Computed values

WC gives Fe3Pt2Ni3 (P4mm, no. 99) a magnetization M of 1.34 Bohr magnetons per atom.
WC predicts that Ce2Li3Ag (R-3m, no. 166) has a magnetization M of 0.37 Bohr magnetons per atom.
LDA predicts that Fe2PtPd2Ni3 (Pmm2, no. 25) has a magnetization M of 1.12 Bohr magnetons per atom.
r2SCAN predicts that Co3PdMn2 (P3m1, no. 156) (+6.75% shear strain between [0001] and [11-20]) has a magnetization M of 1.59 Bohr magnetons per atom.
PBEsol gives HfTiN2 (P-6m2) (-3% biaxial strain in the (10-10) plane) a magnetization M of 0.11 Bohr magnetons per atom.
LDA gives CsCl-type MnHg (Pm-3m) (-3% biaxial strain in the (111) plane) a magnetization M of 0.00 Bohr magnetons per atom.
LDA predicts that Ti2MnFe (P4/mmm, no. 123) (+1.5% biaxial strain in the (001) plane) has a magnetization M of 0.14 Bohr magnetons per atom.
PBEsol gives Ti4Co5Ni (P4/mmm) (+1% biaxial strain in the (110) plane) a magnetization M of 0.09 Bohr magnetons per atom.
PBEsol gives MnFeB8 (P2/m) a magnetization M of 0.05 Bohr magnetons per atom.
PBEsol predicts that DyBi2O4F (P4/mmm, no. 123) has a magnetization M of 0.63 Bohr magnetons per atom.
r2SCAN gives Na4CuPdF8 (P-1, no. 2) (+2.4% biaxial strain in the (001) plane, other dimensions held) a magnetization M of 0.07 Bohr magnetons per atom.
LAK predicts that HfMn (P-6m2, no. 187) (remark: not the ground state) has a magnetization M of 1.58 Bohr magnetons per atom.